compound  symmetry  theory  result
Zr₂SbSe₂  No. 166  r2SCAN+rVV10  volume 25 Å³/atom
AgIr₃Ba₄  No. 6  DFT (r2SCAN)  colour CIELAB (L*) 73; colour CIELAB (a*) -1; colour CIELAB (b*) -2; colour CIELAB (C*) 2
Sc3Ru2Pd  P4/mmm  DFT (r2SCAN)  electrons per atom (filled shells, Sc 3d) 1.8; band centre from the Fermi level (filled shells, Sc 3d) -1.96 eV; electrons per atom (filled shells, Ru 4d) 7.6; band centre from the Fermi level (filled shells, Ru 4d) -1.78 eV; electrons per atom (filled shells, Pd 4d) 9.3; band centre from the Fermi level (filled shells, Pd 4d) -3.48 eV
ZnCoGe2O6  P-1  r2SCAN+U  log moment slope with log volume 0.02; hydrostatic bulk modulus 94.1 GPa